Computed values

| formula | symmetry | system | functional | remark | result |
|---|---|---|---|---|---|
| HfO2 | Pca21 | point defect Ti_i | r²SCAN | the spin is unsure; a lower state may be missing | local moment on the Ti atom (charge +3, in its PAW sphere) 0.69 μB; local moment on the Ti atom (charge +2, in its PAW sphere) 1.28 μB; local moment on the Ti atom (charge +1, in its PAW sphere) 0.67 μB |
| ZnTe | F-43m | point defect Ti_Zn | r²SCAN+rVV10 | the spin is unsure | local moment on the Ti atom (charge -1, in its PAW sphere) 1.92 μB |